The point defect H_{i}[0] in O5Ta2 (space group Cmmm) (28-atom simulation cell) was studied in PBEsol, where its maximum host-atom displacement equals 0.404 Å.

Within r2SCAN, a neutral H interstitial in In5PAs4 (space group Cm) (30-atom cell) is found to have a maximum host-atom displacement of 0.506 Å.